Task: estimate the N12 result for Ga6AlN3As4 (Imm2).
Answer: volume per atom 17.0 Å^3/atom

Q: What does PBEsol give for La4Y3AlO12 (P-1) (-2.4% biaxial strain in the (100) plane)?
A: The volume per atom is 13.6 Å^3/atom.